| Formula | Space group | Method | Result |
|---|---|---|---|
| CaMoO<sub>6</sub>Sr<sub>2</sub> | Pmmn | r²SCAN with spin–orbit coupling | spin-orbit-induced spin splitting in the valence band 0.00 meV; α (VB spin splitting) 0.00 eV Å; SOC-induced conduction-band spin splitting 0.00 meV; conduction-band spin-splitting coefficient α 0.00 eV Å |
| O<sub>6</sub>SrTeZr | P312 | r²SCAN with spin–orbit coupling | spin-orbit-induced spin splitting in the valence band 0.00 meV; SOC-induced conduction-band spin splitting 0.00 meV |
| CaF<sub>12</sub>Rb<sub>4</sub>Zn<sub>3</sub> | Im-3m | r²SCAN with spin–orbit coupling | spin-orbit-induced spin splitting in the valence band 0.00 meV; α (VB spin splitting) 0.00 eV Å; SOC-induced conduction-band spin splitting 0.00 meV; conduction-band spin-splitting coefficient α 0.00 eV Å |
| P<sub>2</sub>Se<sub>6</sub>Ti | R3 | r²SCAN with spin–orbit coupling | spin-orbit-induced spin splitting in the valence band 55 meV; SOC-induced conduction-band spin splitting 12 meV |
| Ba<sub>9</sub>La<sub>2</sub>S<sub>12</sub> | C2/m | r²SCAN with spin–orbit coupling | spin-orbit-induced spin splitting in the valence band 0.00 meV; α (VB spin splitting) 0.00 eV Å; SOC-induced conduction-band spin splitting 0.00 meV; conduction-band spin-splitting coefficient α 0.00 eV Å |
| AuS | C2/m | r²SCAN with spin–orbit coupling | spin-orbit-induced spin splitting in the valence band 0.00 meV; α (VB spin splitting) 0.00 eV Å; SOC-induced conduction-band spin splitting 0.00 meV; conduction-band spin-splitting coefficient α 0.00 eV Å |
| NaTaBr6 | R-3 | r²SCAN with spin–orbit coupling | spin-orbit-induced spin splitting in the valence band 0.00 meV; α (VB spin splitting) 0.00 eV Å; SOC-induced conduction-band spin splitting 0.00 meV; conduction-band spin-splitting coefficient α 0.00 eV Å |
| C<sub>13</sub>H<sub>12</sub>Br<sub>2</sub>N<sub>4</sub>OPb | P-1 | r²SCAN with spin–orbit coupling | spin-orbit-induced spin splitting in the valence band 0.00 meV; α (VB spin splitting) 0.00 eV Å; SOC-induced conduction-band spin splitting 0.00 meV; conduction-band spin-splitting coefficient α 0.00 eV Å |
| Sr3ThS7 | Imm2 | r²SCAN with spin–orbit coupling | spin-orbit-induced spin splitting in the valence band 9 meV; SOC-induced conduction-band spin splitting 0.00 meV |
| C<sub>16</sub>H<sub>20</sub>Cl<sub>2</sub>N<sub>4</sub>O<sub>4</sub> | C2 | r²SCAN with spin–orbit coupling | spin-orbit-induced spin splitting in the valence band 0.00 meV; SOC-induced conduction-band spin splitting 0.00 meV |
| CdClF<sub>2</sub>K | P4/mmm | r²SCAN with spin–orbit coupling | spin-orbit-induced spin splitting in the valence band 0.00 meV; α (VB spin splitting) 0.00 eV Å; SOC-induced conduction-band spin splitting 0.00 meV; conduction-band spin-splitting coefficient α 0.00 eV Å |
| H<sub>8</sub>Rb<sub>3</sub>Tc | I-42m | r²SCAN with spin–orbit coupling | spin-orbit-induced spin splitting in the valence band 0.00 meV; SOC-induced conduction-band spin splitting 8 meV; conduction-band spin-splitting coefficient α 0.10 eV Å |
| C12H32Se2Si4 | P-1 | r²SCAN with spin–orbit coupling | spin-orbit-induced spin splitting in the valence band 0.00 meV; α (VB spin splitting) 0.00 eV Å; SOC-induced conduction-band spin splitting 0.00 meV; conduction-band spin-splitting coefficient α 0.00 eV Å |
| Br<sub>4</sub>Cl<sub>3</sub>Cs<sub>3</sub>Ge<sub>2</sub> | Imm2 | r²SCAN with spin–orbit coupling | spin-orbit-induced spin splitting in the valence band 0.00 meV; α (VB spin splitting) 0.23 eV Å; SOC-induced conduction-band spin splitting 22 meV; conduction-band spin-splitting coefficient α 0.49 eV Å |
| B<sub>15</sub>CaK<sub>7</sub>Lu<sub>2</sub>O<sub>30</sub> | R32 | r²SCAN with spin–orbit coupling | spin-orbit-induced spin splitting in the valence band 15 meV; α (VB spin splitting) 0.14 eV Å; SOC-induced conduction-band spin splitting 0.00 meV |
| CdCu<sub>2</sub>GeSe<sub>2</sub>Te<sub>2</sub> | C2 | r²SCAN with spin–orbit coupling | spin-orbit-induced spin splitting in the valence band 49 meV; α (VB spin splitting) 2.0 eV Å; SOC-induced conduction-band spin splitting 37 meV; conduction-band spin-splitting coefficient α 2.1 eV Å |
| C<sub>11</sub>H<sub>18</sub>N<sub>2</sub>Sn | P-1 | r²SCAN with spin–orbit coupling | spin-orbit-induced spin splitting in the valence band 0.00 meV; α (VB spin splitting) 0.00 eV Å; SOC-induced conduction-band spin splitting 0.00 meV; conduction-band spin-splitting coefficient α 0.00 eV Å |
| K3NaMg2Sn2 | Pm | r²SCAN with spin–orbit coupling | spin-orbit-induced spin splitting in the valence band 0.00 meV; SOC-induced conduction-band spin splitting 10 meV |
| brannerite-type O<sub>6</sub>V<sub>2</sub>Zn | C2/m | r²SCAN with spin–orbit coupling | spin-orbit-induced spin splitting in the valence band 0.00 meV; α (VB spin splitting) 0.00 eV Å; SOC-induced conduction-band spin splitting 0.00 meV; conduction-band spin-splitting coefficient α 0.00 eV Å |
| ScTe<sub>6</sub>Y<sub>3</sub> | R-3 | r²SCAN with spin–orbit coupling | spin-orbit-induced spin splitting in the valence band 0.00 meV; α (VB spin splitting) 0.00 eV Å; SOC-induced conduction-band spin splitting 0.00 meV; conduction-band spin-splitting coefficient α 0.00 eV Å |
| Cl<sub>3</sub>H<sub>3</sub>NSc | P-1 | r²SCAN with spin–orbit coupling | spin-orbit-induced spin splitting in the valence band 0.00 meV; α (VB spin splitting) 0.00 eV Å; SOC-induced conduction-band spin splitting 0.00 meV; conduction-band spin-splitting coefficient α 0.00 eV Å |
| C<sub>10</sub>H<sub>5</sub>F<sub>3</sub>N<sub>4</sub>S | P-1 | r²SCAN with spin–orbit coupling | spin-orbit-induced spin splitting in the valence band 0.00 meV; α (VB spin splitting) 0.00 eV Å; SOC-induced conduction-band spin splitting 0.00 meV; conduction-band spin-splitting coefficient α 0.00 eV Å |
| O<sub>7</sub>S<sub>3</sub>Si<sub>2</sub>Y<sub>4</sub> | I4<sub>1</sub>/amd | r²SCAN with spin–orbit coupling | spin-orbit-induced spin splitting in the valence band 0.00 meV; α (VB spin splitting) 0.00 eV Å; SOC-induced conduction-band spin splitting 0.00 meV; conduction-band spin-splitting coefficient α 0.00 eV Å |
| Ruddlesden–Popper Ba<sub>3</sub>Hf<sub>2</sub>S<sub>7</sub> | I4/mmm | r²SCAN with spin–orbit coupling | spin-orbit-induced spin splitting in the valence band 0.00 meV; α (VB spin splitting) 0.00 eV Å; SOC-induced conduction-band spin splitting 0.00 meV; conduction-band spin-splitting coefficient α 0.00 eV Å |